compound, symmetry, system, functional, remark, formation energy E_f [eV]
tetragonal Y₂TaNbSi₂, P4̄m2, "neutral Ta interstitial, 24-atom cell, from the pure elements", HSE06, doubtful: it includes the strain energy of another functional's geometry, 4.69
monoclinic Cd₆S₅Se, C2, "neutral S vacancy (site 1 of 3), 36-atom cell, from the pure elements", r2SCAN+SOC, doubtful: it includes the strain energy of another functional's geometry, 3.03
trigonal La₆CoTe₂, P31m, "neutral La vacancy (14-fold site), 27-atom cell, from the pure elements", PET-OMat-S (machine-learned potential), -, 1.28
TiZr2TaSe8, C2/m, "neutral Se vacancy (site 4 of 4), 24-atom cell, from the pure elements", HSE06+D3(BJ), doubtful: it includes the strain energy of another functional's geometry, 4.08